Calculated properties

| Crystal | Space group | Theory | Result |
|---|---|---|---|
| Cu3AuAl2 | I41/amd | r²SCAN | shear modulus 56.2 GPa; Young's modulus 150 GPa; Poisson's ratio ν 0.33; ρ 9.11 g/cm3; bulk modulus of elasticity 148 GPa; A_U 2.4 |
| Fe2ScSnO6 | P1 | r2SCAN+U | effective hole mass along a direction 13 degrees from the crystallographic b axis 11 m_e; hole mass m_h at 11 degrees from [10−1] 21 m_e |